Calculated properties

## grattarolaite (Fe3O3(PO4)) (R3m, no. 160), temperature: 300, mass of: O, mass: 4.0
Boltzmann equation in the hybrid HSE06, with O's mass set to 4 results
remark: without scattering by spins
b-axis lattice thermal conductivity κ_lat at 300 K with mass substitution on one element (HSE06, phonon BTE): 9.79 W/mK
c-axis κ_L at 300 K (HSE06, phonon BTE, one element's mass modified): 9.51 W/mK

## Bi2NiO6 (P42/mnm, no. 136), temperature: 300, mass of: Bi, mass: 96.0
Boltzmann equation in the hybrid HSE06, with Bi's mass set to 96 results
remark: without scattering by spins
b-axis lattice thermal conductivity κ_lat at 300 K with mass substitution on one element (HSE06, phonon BTE): 14.46 W/mK
c-axis κ_L at 300 K (HSE06, phonon BTE, one element's mass modified): 17.25 W/mK

## normal spinel cobalt gallate, temperature: 300, mass of: Ga, mass: 52.0
Boltzmann equation in the hybrid HSE06, with Ga's mass set to 52 results
remark: without scattering by spins
b-axis lattice thermal conductivity κ_lat at 300 K with mass substitution on one element (HSE06, phonon BTE): 24.59 W/mK
c-axis κ_L at 300 K (HSE06, phonon BTE, one element's mass modified): 24.59 W/mK

## Cs4IrO4 (C2/m), temperature: 300, mass of: Ir, mass: 40.0
Boltzmann equation in the hybrid HSE06, with Ir's mass set to 40 results
remark: without scattering by spins
b-axis lattice thermal conductivity κ_lat at 300 K with mass substitution on one element (HSE06, phonon BTE): 0.85 W/mK
c-axis κ_L at 300 K (HSE06, phonon BTE, one element's mass modified): 0.62 W/mK

## Y3InN2 (P63/mmc, no. 194), temperature: 300, mass of: In, mass: 27.0
Boltzmann equation in the hybrid HSE06, with In's mass set to 27 results
remark: without scattering by electrons; metallic, and in good metals electrons carry most of the heat; the lattice part leaves out scattering by electrons, so may be too high
b-axis lattice thermal conductivity κ_lat at 300 K with mass substitution on one element (HSE06, phonon BTE): 10.55 W/mK
c-axis κ_L at 300 K (HSE06, phonon BTE, one element's mass modified): 5.14 W/mK

## EuGd2Te4 (P2/m, no. 10), temperature: 300, mass of: Eu, mass: 40.1
Boltzmann equation in the hybrid HSE06, with Eu's mass set to 40.1 results
remark: without scattering by spins
b-axis lattice thermal conductivity κ_lat at 300 K with mass substitution on one element (HSE06, phonon BTE): 3.34 W/mK
c-axis κ_L at 300 K (HSE06, phonon BTE, one element's mass modified): 1.93 W/mK

## calcite-type vanadium borate (R-3c, no. 167), temperature: 300, grain: 50, mass of: O, mass: 64.0
Boltzmann equation in the hybrid HSE06, with O's mass set to 64 results
remark: without scattering by spins
b-axis lattice thermal conductivity κ_lat at 300 K with mass substitution on one element (HSE06, phonon BTE): 19.64 W/mK
c-axis κ_L at 300 K (HSE06, phonon BTE, one element's mass modified): 19.35 W/mK
average lattice thermal conductivity at 300 K for a grain size of 50 nm (BTE, HSE06, atomic mass of one element changed): 10.91 W/mK

## HfV2O6 (Pbcn, no. 60), temperature: 300, mass of: Hf, mass: 50.9
Boltzmann equation in the hybrid HSE06, with Hf's mass set to 50.9 results
remark: without scattering by spins
b-axis lattice thermal conductivity κ_lat at 300 K with mass substitution on one element (HSE06, phonon BTE): 4.03 W/mK
c-axis κ_L at 300 K (HSE06, phonon BTE, one element's mass modified): 4.83 W/mK

## La4AuTe3 (Cmmm, no. 65), temperature: 300, mass of: Te, mass: 24.3
Boltzmann equation in the hybrid HSE06, with Te's mass set to 24.3 results
remark: without scattering by electrons or spins, k-mesh untested; metallic, and in good metals electrons carry most of the heat; the lattice part leaves out scattering by electrons, so may be too high
b-axis lattice thermal conductivity κ_lat at 300 K with mass substitution on one element (HSE06, phonon BTE): 9.72 W/mK
c-axis κ_L at 300 K (HSE06, phonon BTE, one element's mass modified): 11.27 W/mK

## Gd2HgO4 (C2/m), temperature: 300, mass of: Hg, mass: 50.0
Boltzmann equation in the hybrid HSE06, with Hg's mass set to 50 results
remark: without scattering by spins
b-axis lattice thermal conductivity κ_lat at 300 K with mass substitution on one element (HSE06, phonon BTE): 5.73 W/mK
c-axis κ_L at 300 K (HSE06, phonon BTE, one element's mass modified): 4.60 W/mK

## CsNiFeF6 (Imma, no. 74), temperature: 300, mass of: Cs, mass: 12.0
Boltzmann equation in the hybrid HSE06, with Cs's mass set to 12 results
remark: without scattering by spins
b-axis lattice thermal conductivity κ_lat at 300 K with mass substitution on one element (HSE06, phonon BTE): 2.09 W/mK
c-axis κ_L at 300 K (HSE06, phonon BTE, one element's mass modified): 1.90 W/mK

## Ho5CuS4 (I4/m, no. 87), temperature: 300, mass of: S, mass: 126.0
Boltzmann equation in the hybrid HSE06, with S's mass set to 126 results
remark: without scattering by electrons; metallic, and in good metals electrons carry most of the heat; the lattice part leaves out scattering by electrons, so may be too high
b-axis lattice thermal conductivity κ_lat at 300 K with mass substitution on one element (HSE06, phonon BTE): 12.15 W/mK
c-axis κ_L at 300 K (HSE06, phonon BTE, one element's mass modified): 16.03 W/mK